| Formula | Case | Method | Remark | Result |
|---|---|---|---|---|
| the reaction N2H4* → 2 NH2* on Ru(10-15) precovered with 5.9 C2H5 per nm² | 1.35 nm² cell | rev-vdW-DF2 | this method missed its lab check on clean surfaces' barriers; the layer has a lower arrangement that the search missed; the layer rearranges into a higher form than its reference, and a lower one may exist; the search may have missed a lower arrangement of the layer; any barrier to entering the layer is left out | E_TS relative to the gas-phase reactant -0.31 eV |
| SiH2I2(ads) → SiH2I(ads) + I(ads) on Mo3Si(110) (Si termination, Br precoverage 7.4 nm⁻²) | slab cell with a surface area of 1.35 nm² | rev-vdW-DF2 | this method missed its lab check on clean surfaces' barriers; the layer rearranges into a higher form than its reference, and a lower one may exist; any barrier to entering the layer is left out | E_TS relative to the gas-phase reactant 1.21 eV |
| H elimination from adsorbed Rh(hfac)(CO)2, Rh(hfac)(CO)2* → Rh(CF3C(O)CC(CF3)O)(CO)2* + H*, on Rh(211) at a NH precoverage of 5.6 nm⁻² | 1.78 nm² cell, hfac: hexafluoroacetylacetonate | RPBE//rev-vdW-DF2 | - | E_TS relative to the gas-phase reactant 1.76 eV |
| reaction Ti(N(CH3)2)3(Cp)* → Ti(CH3NCH2)(N(CH3)2)2(Cp)* + H* on Si/Ti-terminated C54-TiSi2(131) (axes a < b < c) | - | RPBE//rev-vdW-DF2 | the barrier may be too low, as DFT didn't follow the whole path | E_TS relative to the gas-phase reactant 1.52 eV |
| surface reaction AlH(CH3)2(ads) → Al(CH3)2(ads) + H(ads) on Al/Ni-terminated NiAl(110) initially covered with CH3 at 7.5 per nm² | slab cell with a surface area of 0.94 nm² | r2SCAN+rVV10//rev-vdW-DF2 | the same calculation in rev-vdW-DF2 missed its lab check on clean surfaces' barriers; the layer has a lower arrangement that the search missed; counts from the reactant's rearranged layer; the top may be too high, as its layer is in a higher form than the reactant's | E_TS relative to the gas-phase reactant -1.17 eV; ΔE_TS relative to the clean surface (gas-phase reference for both) 0.87 eV |
| reaction Ir(EtCp)(cod)* → Ir(cod)* + (EtCp)* on Ir(211) precovered with 7.7 CO per nm² | 1.82 nm² cell, cod: 1,5-cyclooctadiene | r2SCAN+rVV10//rev-vdW-DF2 | the same calculation in rev-vdW-DF2 missed its lab check on clean surfaces' barriers; any barrier to entering the layer is left out; DFT didn't follow the whole path | E_TS relative to the gas-phase reactant -1.41 eV |
| reaction Mo(CH2CHCH2)Cp(CO)2* → Mo(CH2CHCH2)Cp(CO)* + CO* on Mo(321) precovered with 10.8 O per nm² | slab cell with a surface area of 1.67 nm² | optB88-vdW//rev-vdW-DF2 | the same calculation in rev-vdW-DF2 missed its lab check on clean surfaces' barriers; the barrier may be far too high, as the path may not begin at the reactant's lowest pose; the saddle has no imaginary mode on a rigid slab | E_TS relative to the gas-phase reactant 0.63 eV |
| acetylacetonate release SiCl3OC(CH3)(CHC(CH3)(O))* → acac* + SiCl3* on mixed Co/Si-terminated CoSi2(110) | acac: acetylacetonate | r2SCAN+rVV10//rev-vdW-DF2 | the same calculation in rev-vdW-DF2 missed its lab check; only an estimate, as no saddle converged | E_TS relative to the gas-phase reactant -1.68 eV |
| reaction Cu(Me-amd)* → Cu(CH3NC(CH3)NCH2)* + H* on Al-terminated θ-CuAl2(001) precovered with 6.2 C2H5 per nm² | 1.46 nm² cell, Me-amd: N,N'-dimethylacetamidinate | rev-vdW-DF2 | this method missed its lab check on clean surfaces' barriers; the layer has a lower arrangement that the search missed; the surface itself rearranges; the layer rearranges into a higher form than its reference, and a lower one may exist | E_TS relative to the gas-phase reactant -0.98 eV; ΔE_TS relative to the clean surface (gas-phase reference for both) 2.76 eV |
| the reaction SiH4* → SiH3* + H* on Ni/Si-terminated NiSi(111) precovered with 1.9 Me-amd per nm² | 1.54 nm² cell, Me-amd: N,N'-dimethylacetamidinate | RPBE//rev-vdW-DF2 | the search may have missed a lower arrangement of the layer | E_TS relative to the gas-phase reactant 0.57 eV |
| reaction SiH3CH3* → CH3* + SiH3* on Si-terminated PtSi(011) (axes b < a < c) precovered with 6.3 Cl per nm² | slab cell with a surface area of 1.58 nm² | optB88-vdW//rev-vdW-DF2 | the same calculation in rev-vdW-DF2 missed its lab check on clean surfaces' barriers; only an estimate, as no saddle converged | E_TS relative to the gas-phase reactant 1.89 eV |
| the reaction AlCl3* → AlCl2* + Cl* on Al/Sc-terminated Al3Sc(111) precovered with 4.3 N(CH3)2 per nm² | 1.16 nm² cell | r2SCAN+rVV10//rev-vdW-DF2 | the same calculation in rev-vdW-DF2 missed its lab check on clean surfaces' barriers; the saddle has no imaginary mode on a rigid slab; the surface itself rearranges | E_TS relative to the gas-phase reactant -0.99 eV |
| SiH2I2(ads) → SiHI2(ads) + H(ads) on NbSi2(10-12) (Si termination, Cl precoverage 9.1 nm⁻²) | slab cell with a surface area of 1.53 nm² | r2SCAN+rVV10//rev-vdW-DF2 | the same calculation in rev-vdW-DF2 missed its lab check on clean surfaces' barriers; the layer has a lower arrangement that the search missed; the surface itself rearranges; counts from the reactant's rearranged layer; the top may be too high, as its layer is in a higher form than the reactant's; the search may have missed a lower arrangement of the layer; may include a further rebuilding of the surface | E_TS relative to the gas-phase reactant 1.69 eV |
| splitting of surface-bound SiH2I2 into adsorbed SiHI2 and one hydrogen adatom on the silicon-terminated (112) face of tetragonal MoSi2 precovered with 14.5 fluorine atoms per square nanometer | slab cell with a surface area of 1.24 nm² | rev-vdW-DF2 | this method missed its lab check on clean surfaces' barriers; the layer has a lower arrangement that the search missed; the surface itself rearranges; the layer rearranges into a higher form than its reference, and a lower one may exist; may include a further rebuilding of the surface | E_TS relative to the gas-phase reactant 0.86 eV |
| decomposition of HCl* to Cl* and H* on the (100) surface of RuAl, Al-terminated and precovered with 5.6 Cl per nm² | slab cell with a surface area of 1.07 nm² | rev-vdW-DF2 | this method missed its lab check on clean surfaces' barriers; the search may have missed a lower arrangement of the layer; any barrier to entering the layer is left out | E_TS relative to the gas-phase reactant -0.37 eV |
| RhF6* → RhF5* + F* on Si-terminated RhSi(011) (MnP type, b < a < c) with 20.2 Rh nm⁻² preadsorbed | slab cell with a surface area of 1.58 nm² | rev-vdW-DF2 | this method missed its lab check on clean surfaces' barriers | E_TS relative to the gas-phase reactant -5.22 eV; ΔE_TS relative to the clean surface (gas-phase reference for both) 0.85 eV |
| HI(ads) → H(ads) + I(ads) on NiSi2(111) (Si termination) with 6.9 I nm⁻² preadsorbed | slab cell with a surface area of 1.15 nm² | rev-vdW-DF2 | this method missed its lab check on clean surfaces' barriers; any barrier to entering the layer is left out | E_TS relative to the gas-phase reactant 0.18 eV |
| reaction Al(CH3CH(CH2)CH3)2(Cp)* → Al(CH3CH(CH2)CH3)(Cp)* + CH3CH(CH2)CH3* on Al/Cu-terminated η2-CuAl(001) (axes b < c < a) | - | optB88-vdW//rev-vdW-DF2 | the same calculation in rev-vdW-DF2 missed its lab check | E_TS relative to the gas-phase reactant -1.75 eV |
| dissociation of adsorbed AlH(CH3)2 into adsorbed AlH(CH3) and CH3 on Al-terminated Al3Ta(110) with 17.9 preadsorbed Ta atoms per nm² | slab cell with a surface area of 1.4 nm² | rev-vdW-DF2 | this method missed its lab check on clean surfaces' barriers; the barrier may be too high, as the path starts above the reactants' lowest state; further bonds break past the saddle | E_TS relative to the gas-phase reactant -3.30 eV; ΔE_TS relative to the clean surface (gas-phase reference for both) -2.10 eV |
| SiH2I2(ads) → SiH2I(ads) + I(ads) on TaSi2(10-12) (Si termination, Cl precoverage 9.2 nm⁻²) | slab cell with a surface area of 1.53 nm² | rev-vdW-DF2 | this method missed its lab check on clean surfaces' barriers; the layer has a lower arrangement that the search missed; the barrier may be too high, as the path starts above the reactants' lowest state; the surface itself rearranges; counts from the reactant's rearranged layer; the top may be too high, as its layer is in a higher form than the reactant's; may include a further rebuilding of the surface; the layer is metastable; DFT didn't follow the whole path | E_TS relative to the gas-phase reactant 2.17 eV |
| SiH2I2* dissociation to SiHI2* and H* on the Co/Si-terminated CoSi(100) surface at a preadsorbed Cl coverage of 8.5 nm⁻² | slab cell with a surface area of 1.17 nm² | rev-vdW-DF2 | this method missed its lab check on clean surfaces' barriers; the layer rearranges into a higher form than its reference, and a lower one may exist | E_TS relative to the gas-phase reactant 1.29 eV |
| reaction Si2Cl6* → 2 SiCl3* on Ni-terminated δ-Ni2Si(100) (axes b < a < c) precovered with 22.9 Ni per nm² | slab cell with a surface area of 1.05 nm² | RPBE//rev-vdW-DF2 | the path may rise further; only an estimate, as no saddle converged; further bonds break past the saddle | E_TS relative to the gas-phase reactant 0.67 eV |